Computed values

Within DFT-PBE, FeNiO2 in P3m1 is found to have a theoretical Eg of 0.00 eV.
Within DFT-PBEsol, As2 P2 Zn4 Zr1 in P4/mmm (-1% biaxial strain in the (001) plane) is found to have a theoretical Eg of 0.00 eV.
ordered In0.25Ga0.25Al0.5N in Pm was studied in LAK, where its theoretical Eg equals 2.48 eV.
Within HSEsol, TiGeO4 in P-4m2 is found to have a theoretical Eg of 3.50 eV.
monoclinic NaOH in P21/m (-1.5% uniaxial strain along [010]) was studied in DFT-PBEsol, where its theoretical Eg equals 2.94 eV.
vacancy-ordered double perovskite Cs2PbCl6 in Fm-3m (at 6 GPa) was studied in DFT-HSE06, where its theoretical Eg equals 1.95 eV.
Within DFT-r2SCAN, HfO2 in Pca21 (-0.75% biaxial strain in the (001) plane) is found to have a theoretical Eg of 4.90 eV. Experimentally, unstrained HfO2 (monoclinic, P21/c) has a band gap of 6.0 eV (approximate).
Within PBE+D2, Cl2 Cu1 F2 In1 in P4mm is found to have a theoretical Eg of 0.00 eV.
layered LiNbO2 (-2% biaxial strain in the (11-20) plane) was studied in HSE06@PBE, where its theoretical Eg equals 2.22 eV.
ordered W0.5Mo0.5S1.5Se0.5 in P3m1 was studied in DFT-PBE, where its theoretical Eg equals 0.67 eV.
SrPbTi2O6 in I4mm (-1.5% uniaxial strain along [001]) was studied in HSE03, where its theoretical Eg equals 2.97 eV. In the lab, Pb0.5Sr0.5TiO3 (alloy) shows an optical gap of 3.55 eV (film).
Within HSE03, Br2 H2 K2 Sr1 in P4/mmm is found to have a theoretical Eg of 3.79 eV.